First-principles data

We ran r2SCAN+U on KCr(CO3)2 (space group R-3) and found that its number of electrons in occupied 2p states per O atom is 4.8 and its occupied O 2p band centre relative to the VBM is -3.61 eV.
When Cs$_2$La$_2$HfSe$_6$ (space group C2/m, no. 12) is calculated with r2SCAN+rVV10, the number of electrons in occupied 5p states per Cs atom is 6.0, the occupied Cs 5p band centre relative to the VBM is -8.01 eV, the number of electrons in occupied 5d states per La atom is 1.7, the number of electrons in occupied 4f states per La atom is 0.2, the occupied La 4f band centre relative to the VBM is -0.76 eV and the number of electrons in occupied 5d states per Hf atom is 2.5.
When Hf2Pd3Hg (space group P4mm) is calculated with r2SCAN meta-GGA, the number of electrons in occupied 5d states per Hf atom is 3.0, the normalized first moment of the occupied Hf 5d projected density of states about E$_F$ is -2.76 eV, the number of electrons in occupied 4d states per Pd atom is 9.2, the normalized first moment of the occupied Pd 4d projected density of states about E$_F$ is -3.50 eV, the number of electrons in occupied 5d states per Hg atom is 9.8 and the normalized first moment of the occupied Hg 5d projected density of states about E$_F$ is -8.30 eV.
We ran r2SCAN meta-GGA on BaMg$_2$Ag$_4$Al (space group R$\bar{3}$m, no. 166) and found that its number of electrons in occupied 5p states per Ba atom is 6.0, its normalized first moment of the occupied Ba 5p projected density of states about E$_F$ is -13.94 eV, its number of electrons in occupied 4d states per Ag atom is 9.9, its normalized first moment of the occupied Ag 4d projected density of states about E$_F$ is -5.32 eV, its number of electrons in occupied 3p states per Al atom is 3.1 and its normalized first moment of the occupied Al 3p projected density of states about E$_F$ is -3.30 eV.
When Ba$_2$YGeSe$_5$ (space group Cmc2$_1$, no. 36) is calculated with r2SCAN+rVV10, the number of electrons in occupied 4p states per Se atom is 4.9 and the normalized first moment of the occupied Se 4p projected density of states about E$_F$ is -3.04 eV.
When Rb$_6$InP$_3$S$_{14}$ (space group C2/c, no. 15) is calculated with r2SCAN+rVV10, the number of electrons in occupied 3p states per S atom is 4.7 and the occupied S 3p band centre relative to the VBM is -2.35 eV.
When Cs2Sn3Se7 (space group C2/c) is calculated with r2SCAN+rVV10, the number of electrons in occupied 5p states per Cs atom is 6.0, the occupied Cs 5p band centre relative to the VBM is -7.94 eV, the number of electrons in occupied 5s states per Sn atom is 1.2, the occupied Sn 5s band centre relative to the VBM is -7.41 eV, the number of electrons in occupied 5p states per Sn atom is 2.1 and the number of electrons in occupied 4p states per Se atom is 4.6.
We ran r2SCAN+U on NiSc$_2$SnO$_6$ (space group R3, no. 146) and found that its number of electrons in occupied 5p states per Sn atom is 0.9, its occupied Sn 5p band centre relative to the VBM is -3.82 eV, its number of electrons in occupied 2p states per O atom is 5.1 and its occupied O 2p band centre relative to the VBM is -2.17 eV.
When HfMoCr$_4$ (space group F$\bar{4}$3m, no. 216) is calculated with r2SCAN meta-GGA, the number of electrons in occupied 5d states per Hf atom is 3.0, the normalized first moment of the occupied Hf 5d projected density of states about E$_F$ is -2.44 eV, the number of electrons in occupied 4d states per Mo atom is 5.2, the normalized first moment of the occupied Mo 4d projected density of states about E$_F$ is -2.48 eV, the number of electrons in occupied 3d states per Cr atom is 5.2 and the normalized first moment of the occupied Cr 3d projected density of states about E$_F$ is -2.14 eV.
We ran r2SCAN meta-GGA on BiP$_4$O$_{12}$ (space group C2/c, no. 15) and found that its number of electrons in occupied 6s states per Bi atom is 1.7, its occupied Bi 6s band centre relative to the VBM is -7.80 eV, its number of electrons in occupied 6p states per Bi atom is 1.1, its occupied Bi 6p band centre relative to the VBM is -5.29 eV, its number of electrons in occupied 3p states per P atom is 1.1 and its occupied P 3p band centre relative to the VBM is -5.91 eV.
When La2Cu2Ga (space group Cmmm) is calculated with r2SCAN meta-GGA, the number of electrons in occupied 5d states per La atom is 2.3, the normalized first moment of the occupied La 5d projected density of states about E$_F$ is -2.10 eV, the number of electrons in occupied 4f states per La atom is 0.2, the normalized first moment of the occupied La 4f projected density of states about E$_F$ is -1.37 eV, the number of electrons in occupied 3d states per Cu atom is 9.7 and the normalized first moment of the occupied Cu 3d projected density of states about E$_F$ is -3.23 eV.
When NbMoB (space group Cmcm, no. 63) is calculated with r2SCAN meta-GGA, the number of electrons in occupied 4d states per Nb atom is 4.1, the normalized first moment of the occupied Nb 4d projected density of states about E$_F$ is -3.10 eV, the number of electrons in occupied 4d states per Mo atom is 5.1, the normalized first moment of the occupied Mo 4d projected density of states about E$_F$ is -2.60 eV, the number of electrons in occupied 2p states per B atom is 2.5 and the normalized first moment of the occupied B 2p projected density of states about E$_F$ is -4.39 eV.
We ran r2SCAN meta-GGA on La$_5$Ag$_2$Zn (space group I4/mcm, no. 140) and found that its number of electrons in occupied 5d states per La atom is 2.4, its normalized first moment of the occupied La 5d projected density of states about E$_F$ is -1.21 eV, its number of electrons in occupied 4f states per La atom is 0.1, its normalized first moment of the occupied La 4f projected density of states about E$_F$ is -0.97 eV, its number of electrons in occupied 4d states per Ag atom is 9.7 and its normalized first moment of the occupied Ag 4d projected density of states about E$_F$ is -5.13 eV.
When AgCoTe$_2$ (space group R$\bar{3}$m, no. 166) is calculated with r2SCAN+rVV10, the number of electrons in occupied 5p states per Te atom is 4.3 and the normalized first moment of the occupied Te 5p projected density of states about E$_F$ is -3.89 eV.
When Sc3Zr2In3 (space group Immm) is calculated with r2SCAN meta-GGA, the number of electrons in occupied 5p states per In atom is 2.5 and the normalized first moment of the occupied In 5p projected density of states about E$_F$ is -2.20 eV.
We ran r2SCAN+rVV10 on C$_{14}$H$_{19}$NO (space group P2$_1$, no. 4) and found that its number of electrons in occupied 2p states per C atom is 2.9, its occupied C 2p band centre relative to the VBM is -4.49 eV, its number of electrons in occupied 1s states per H atom is 0.7, its occupied H 1s band centre relative to the VBM is -4.71 eV, its number of electrons in occupied 2p states per O atom is 4.6 and its occupied O 2p band centre relative to the VBM is -3.37 eV.
We ran r2SCAN meta-GGA on Sr2CuAu3Ge4 (space group P-4m2) and found that its number of electrons in occupied 4p states per Ge atom is 3.2 and its normalized first moment of the occupied Ge 4p projected density of states about E$_F$ is -3.09 eV.
When VW$_4$Mo$_3$ (space group Immm, no. 71) is calculated with r2SCAN meta-GGA, the number of electrons in occupied 3d states per V atom is 3.8, the normalized first moment of the occupied V 3d projected density of states about E$_F$ is -1.95 eV, the number of electrons in occupied 5d states per W atom is 4.9, the normalized first moment of the occupied W 5d projected density of states about E$_F$ is -2.96 eV, the number of electrons in occupied 4d states per Mo atom is 5.2 and the normalized first moment of the occupied Mo 4d projected density of states about E$_F$ is -2.89 eV.
When C$_{13}$H$_{13}$NOSe (space group P$\bar{1}$, no. 2) is calculated with r2SCAN+rVV10, the number of electrons in occupied 2p states per C atom is 2.8, the occupied C 2p band centre relative to the VBM is -5.48 eV, the number of electrons in occupied 1s states per H atom is 0.6, the occupied H 1s band centre relative to the VBM is -6.20 eV, the number of electrons in occupied 2p states per O atom is 4.6 and the occupied O 2p band centre relative to the VBM is -5.66 eV.
We ran r2SCAN meta-GGA on BaSr2CaIn4 (space group R-3m) and found that its number of electrons in occupied 5p states per Ba atom is 5.9, its normalized first moment of the occupied Ba 5p projected density of states about E$_F$ is -13.82 eV, its number of electrons in occupied 5s states per In atom is 1.6, its normalized first moment of the occupied In 5s projected density of states about E$_F$ is -5.15 eV, its number of electrons in occupied 5p states per In atom is 2.6 and its normalized first moment of the occupied In 5p projected density of states about E$_F$ is -1.24 eV.
When NaHg$_2$O$_2$Cl (space group P6$_2$22, no. 180) is calculated with r2SCAN meta-GGA, the number of electrons in occupied 5d states per Hg atom is 9.7, the occupied Hg 5d band centre relative to the VBM is -5.36 eV, the number of electrons in occupied 2p states per O atom is 5.1, the occupied O 2p band centre relative to the VBM is -2.14 eV, the number of electrons in occupied 3p states per Cl atom is 5.8 and the occupied Cl 3p band centre relative to the VBM is -1.04 eV.
When EuCuSeF (space group P4/nmm) is calculated with r2SCAN meta-GGA, the number of electrons in occupied 5d states per Eu atom is 0.9, the occupied Eu 5d band centre relative to the VBM is -5.68 eV, the number of electrons in occupied 4f states per Eu atom is 7.0, the occupied Eu 4f band centre relative to the VBM is -0.13 eV, the number of electrons in occupied 3d states per Cu atom is 9.8 and the occupied Cu 3d band centre relative to the VBM is -3.36 eV.
When Sr$_2$Rh$_4$GeAs$_3$ (space group P$\bar{4}$m2, no. 115) is calculated with r2SCAN meta-GGA, the number of electrons in occupied 4d states per Rh atom is 8.4, the normalized first moment of the occupied Rh 4d projected density of states about E$_F$ is -2.81 eV, the number of electrons in occupied 4s states per Ge atom is 1.5, the normalized first moment of the occupied Ge 4s projected density of states about E$_F$ is -9.02 eV, the number of electrons in occupied 4p states per Ge atom is 2.8 and the normalized first moment of the occupied Ge 4p projected density of states about E$_F$ is -3.43 eV.
When FeBON (space group P4/nmm) is calculated with r2SCAN meta-GGA, the number of electrons in occupied 3d states per Fe atom is 6.6, the normalized first moment of the occupied Fe 3d projected density of states about E$_F$ is -3.27 eV, the number of electrons in occupied 2p states per B atom is 1.1, the normalized first moment of the occupied B 2p projected density of states about E$_F$ is -8.22 eV, the number of electrons in occupied 2p states per O atom is 4.4 and the normalized first moment of the occupied O 2p projected density of states about E$_F$ is -7.03 eV.